Task: estimate the r²SCAN+rVV10 result for Ta-terminated TaN(0001) (ε-TaN structure) covered by Al3Sc(111) (remark: this method failed its lab check).
Answer: interface separation energy 4.51 J/m², work of adhesion (capped at twice the metal surface energy) 3.00 J/m² and contact angle (CA) 0 deg

Task: estimate the r²SCAN result for diamond(001) covered by CoSn2.
Answer: specific interfacial energy 4.05 J/m²

Q: What does r²SCAN+rVV10 give for monoclinic Pd5B2(100)/rhombohedral Fe2O3(01-12) (remark: this method failed a lab check: work of separation)?
A: The work of separation per unit area is 2.98 J/m².

Task: estimate the r²SCAN+rVV10 with HSE06 band edges result for a monoclinic Sr2Ru3O10(100) contact on cubic AlAs(110) (remark: this method failed a lab check: a barrier's change between two metals on one substrate).
Answer: ΦBn 0.98 eV and ΦBp 1.00 eV